First-principles data

compound	symmetry	functional	result
Sc2ZrO	Cmmm	r2SCAN+rVV10	elongation of the Wulff shape 1.02; ECS flatness 1.067; fraction of the Wulff shape covered by the predominant {hkl} family 30 %; ⟨γ⟩_Wulff 1.65 J/m²; formation energy of a 5 nm nanoparticle -1.381 eV per atom; sphericity of the Wulff shape 0.95
YMoO3	Pnma	r2SCAN+U	elongation of the Wulff shape 1.01; ECS flatness 1.04; fraction of the Wulff shape covered by the predominant {hkl} family 53 %; ⟨γ⟩_Wulff 1.66 J/m²; formation energy of a 5 nm nanoparticle -2.802 eV per atom; sphericity of the Wulff shape 0.94
TiTe3	P2_1/m	rev-vdW-DF2	elongation of the Wulff shape 2.19; ECS flatness 1.23; fraction of the Wulff shape covered by the predominant {hkl} family 35 %; ⟨γ⟩_Wulff 0.32 J/m²; formation energy of a 5 nm nanoparticle -0.430 eV per atom; sphericity of the Wulff shape 0.83
Sr2Pt2Si	C2/c	r2SCAN+rVV10	elongation of the Wulff shape 1.1; ECS flatness 1.03; fraction of the Wulff shape covered by the predominant {hkl} family 25 %; ⟨γ⟩_Wulff 0.945 J/m²; formation energy of a 5 nm nanoparticle -0.767 eV per atom; sphericity of the Wulff shape 0.95
La3Ta2N6	I4/mmm	DFT (r2SCAN)	elongation of the Wulff shape 1; ECS flatness 1.161; fraction of the Wulff shape covered by the predominant {hkl} family 33 %; ⟨γ⟩_Wulff 1.32 J/m²; formation energy of a 5 nm nanoparticle -1.479 eV per atom; sphericity of the Wulff shape 0.92
Tm3Co2Si3	Cmcm	DFT (r2SCAN)	elongation of the Wulff shape 1.2; ECS flatness 1.151; fraction of the Wulff shape covered by the predominant {hkl} family 22 %; ⟨γ⟩_Wulff 1.54 J/m²; formation energy of a 5 nm nanoparticle -0.566 eV per atom; sphericity of the Wulff shape 0.93
B33 ZrNi	Cmcm	DFT (r2SCAN)	elongation of the Wulff shape 1.11; ECS flatness 1.003; fraction of the Wulff shape covered by the predominant {hkl} family 45 %; ⟨γ⟩_Wulff 1.87 J/m²; formation energy of a 5 nm nanoparticle -0.206 eV per atom; sphericity of the Wulff shape 0.93
La2Cu3Zn2	Cmcm	r2SCAN+rVV10	elongation of the Wulff shape 1.01; ECS flatness 1.01; fraction of the Wulff shape covered by the predominant {hkl} family 37 %; ⟨γ⟩_Wulff 1.21 J/m²; formation energy of a 5 nm nanoparticle -0.042 eV per atom; sphericity of the Wulff shape 0.95
D022 NbAl3	-	r2SCAN+rVV10	elongation of the Wulff shape 1.07; ECS flatness 1; ⟨γ⟩_Wulff 2.13 J/m²; formation energy of a 5 nm nanoparticle -0.207 eV per atom; sphericity of the Wulff shape 0.93
PbLa2O2	I4/mmm	r2SCAN+rVV10	elongation of the Wulff shape 1; ECS flatness 1.1; ⟨γ⟩_Wulff 0.775 J/m²; formation energy of a 5 nm nanoparticle -2.625 eV per atom
Sc2Te	Pnma	r2SCAN+rVV10	elongation of the Wulff shape 1.02; ECS flatness 1.169; fraction of the Wulff shape covered by the predominant {hkl} family 17 %; ⟨γ⟩_Wulff 1.16 J/m²; formation energy of a 5 nm nanoparticle -0.737 eV per atom; sphericity of the Wulff shape 0.96
Ga3AlN4	Pm	DFT (r2SCAN)	elongation of the Wulff shape 1.37; ECS flatness 1.04; fraction of the Wulff shape covered by the predominant {hkl} family 26 %
K2GeAs2	Ibam	r2SCAN+rVV10	elongation of the Wulff shape 1.45; ECS flatness 1.17; fraction of the Wulff shape covered by the predominant {hkl} family 27 %; ⟨γ⟩_Wulff 0.364 J/m²; formation energy of a 5 nm nanoparticle -0.423 eV per atom; sphericity of the Wulff shape 0.91
RbRu2S2	I4/mmm	r2SCAN+rVV10	elongation of the Wulff shape 1; ECS flatness 1.78; fraction of the Wulff shape covered by the predominant {hkl} family 36 %; ⟨γ⟩_Wulff 0.80 J/m²; formation energy of a 5 nm nanoparticle -0.548 eV per atom; sphericity of the Wulff shape 0.89
BaLaCuS3	Pnma	DFT (r2SCAN)	elongation of the Wulff shape 1; ECS flatness 1.2; fraction of the Wulff shape covered by the predominant {hkl} family 44 %; ⟨γ⟩_Wulff 0.545 J/m²; formation energy of a 5 nm nanoparticle -1.887 eV per atom; sphericity of the Wulff shape 0.89
B2 TiCo	-	DFT (r2SCAN)	elongation of the Wulff shape 1; ECS flatness 1; ⟨γ⟩_Wulff 2.34 J/m²; formation energy of a 5 nm nanoparticle -0.155 eV per atom; sphericity of the Wulff shape 0.93